Computed values

PET-MAD corrected by r2SCAN, by classical dynamics gives Cd5Hg2Cu4S9 (C2) (element: Cu, temperature: 600, vacancies: 0) a Cu diffusion activation energy E_a (pristine crystal, MD with a DFT-corrected MLIP) of 0.19 eV.
PET-MAD corrected by r2SCAN, by classical dynamics gives Cu4BaSe3 (Cmcm) (element: Cu, temperature: 600, vacancies: 0) (remark: the mean slope of a curved Arrhenius plot) a Cu diffusion activation energy E_a (pristine crystal, MD with a DFT-corrected MLIP) of 0.38 eV.
PET-MAD corrected by r2SCAN+rVV10, by classical dynamics gives ZrCuCsBr6 (P1) (element: Cu, temperature: 600, vacancies: 0) a Cu diffusion activation energy E_a (pristine crystal, MD with a DFT-corrected MLIP) of 0.29 eV.
PET-MAD corrected by r2SCAN, by classical dynamics gives ZrCu2GeS4 (C2/m) (element: Cu, temperature: 600, vacancies: 0) a Cu diffusion activation energy E_a (pristine crystal, MD with a DFT-corrected MLIP) of 0.40 eV.
PET-MAD corrected by r2SCAN, by classical dynamics predicts that Cu9Rb2S6 (P2) has a Cu diffusion activation energy E_a (pristine crystal, MD with a DFT-corrected MLIP) of 0.40 eV.